Formula	Space group	observed	Functional	Result
FeTa3(PO4)6	R3	-	r²SCAN+U	hole mass (in the ab plane) 17 m_e; hole mass (along c) 5.7 m_e
RbK3Au2As2	Pm	-	r²SCAN+rVV10	hole mass (at 5° from [101]) 1.7 m_e; hole mass (along b) 2.9 m_e; hole mass (at 3° from [10−1]) 6.0 m_e
SrOsO5	Cc	-	DFT-r2SCAN	hole mass (at 3° from the normal to the bc plane) 3.2 m_e; hole mass (at 3° from c) 16 m_e; hole mass (along b) 33 m_e
C8H4FNO2	P21/c	-	r²SCAN+rVV10	hole mass (along a) 7.0 m_e; hole mass (along b) 42 m_e
Mg2ZnO3	Cmc21	-	DFT-r2SCAN	hole mass (along c) 2.1 m_e; hole mass (along b) 5.4 m_e; hole mass (along a) 8.2 m_e
Na3H2F	P-3m1	-	DFT-r2SCAN	hole mass (in the ab plane) 2.4 m_e
Ca3Zr3WN8	R-3m	-	DFT-r2SCAN	hole mass (in the ab plane) 0.43 m_e; hole mass (along c) 2.2 m_e
Ca2PtO4	Cmmm	-	DFT-r2SCAN	hole mass (along b) 1.5 m_e; hole mass (along c) 1.6 m_e; hole mass (along a) 3.0 m_e
FrTl3Br4	Cmmm	-	r²SCAN+rVV10	hole mass (along a) 1.0 m_e; hole mass (along c) 1.3 m_e; hole mass (along b) 1.6 m_e
Ba2MgCl6	P21/c	-	r²SCAN+rVV10	hole mass (at 15° from a) 1.4 m_e; hole mass (along b) 6.4 m_e; hole mass (at 15° from the normal to the ab plane) 9.2 m_e
TaMoO5	C2/c	-	r²SCAN+U	hole mass (along b) 0.79 m_e; hole mass (along c) 1.3 m_e; hole mass (normal to the bc plane) 22 m_e
beta-SiBr4	-	-	r²SCAN+rVV10	hole mass (at 14° from [101]) 3.7 m_e; hole mass (along b) 5.5 m_e; hole mass (at 14° from [10−1]) 5.6 m_e
Cs2U(BO3)2	R-3m	-	r²SCAN+U	hole mass (in the ab plane) 6.1 m_e
TlPaF6	R-3m	-	DFT-r2SCAN	hole mass (in the ab plane) 0.82 m_e; hole mass (along c) 1.6 m_e
CaMnO3	R-3	-	r²SCAN+U	hole mass (in the ab plane) 4.8 m_e; hole mass (along c) 7.0 m_e
K2CoNpO6	I4/mmm	-	r²SCAN+U	hole mass (in the ab plane) 1.6 m_e
Bi2GaS4Cl	C2/m	-	r²SCAN+rVV10	hole mass (at 4° from [101]) 0.58 m_e; hole mass (along b) 0.64 m_e; hole mass (at 16° from [10−1]) 4.8 m_e
Bi2PdO5	Pnma	-	DFT-r2SCAN	hole mass (along b) 1.6 m_e; hole mass (along c) 11 m_e; hole mass (along a) 11 m_e
SrAgCuSe2	C2/m	-	DFT-r2SCAN	hole mass (along b) 0.21 m_e; hole mass (at 6° from the normal to the ab plane) 0.84 m_e; hole mass (at 6° from a) 14 m_e
Na3LiBe2H8	P-3m1	-	DFT-r2SCAN	hole mass (in the ab plane) 2.2 m_e; hole mass (along c) 2.0 m_e
Pd3As2S8	P-3m1	-	r²SCAN+rVV10	hole mass (in the ab plane) 1.7 m_e; hole mass (along c) 1.5 m_e
Li2ScInS4	P2/m	-	DFT-r2SCAN	hole mass (along b) 0.67 m_e; hole mass (at 9° from c) 1.1 m_e; hole mass (at 9° from the normal to the bc plane) 1.5 m_e
Ba2SnS3F2	Pnma	-	DFT-r2SCAN	hole mass (along c) 1.2 m_e; hole mass (along a) 1.4 m_e; hole mass (along b) 16 m_e
K2SrCdF6	P21/c	-	DFT-r2SCAN	hole mass (along b) 2.9 m_e; hole mass (along a) 3.1 m_e; hole mass (normal to the ab plane) 4.3 m_e
Se	Cc	Se (trigonal, P3121): hole mass = 1.4 m_e (density-of-states)	r²SCAN+rVV10	hole mass (at 20° from the normal to the ab plane) 0.41 m_e; hole mass (at 2° from [10−1]) 1.9 m_e; hole mass (along b) 2.7 m_e
CsKEu2I6	Amm2	-	r²SCAN+rVV10	hole mass (along c) 20 m_e; hole mass (along b) 21 m_e; hole mass (along a) 34 m_e
InCr5S8	C2/m	-	DFT-r2SCAN	hole mass (at 14° from [10−1]) 0.94 m_e; hole mass (along b) 2.6 m_e; hole mass (at 25° from [101]) 28 m_e
CaMg2MnH8	P-3m1	-	DFT-r2SCAN	hole mass (in the ab plane) 2.7 m_e
C26H22CuN4O10	P-1	-	r²SCAN+rVV10	hole mass (at 2° from a) 13 m_e
HgUI6	P-1	-	r²SCAN+rVV10	hole mass (at 12° from [10−1]) 7.6 m_e; hole mass (at 21° from [1−11]) 14 m_e; hole mass (at 10° from [111]) 29 m_e
CaGaB3O7	Cmme	-	DFT-r2SCAN	hole mass (along a) 0.86 m_e; hole mass (along b) 2.3 m_e; hole mass (along c) 2.8 m_e
Li4DyY3S8	R-3m	-	DFT-r2SCAN	hole mass (in the ab plane) 2.3 m_e; hole mass (along c) 0.45 m_e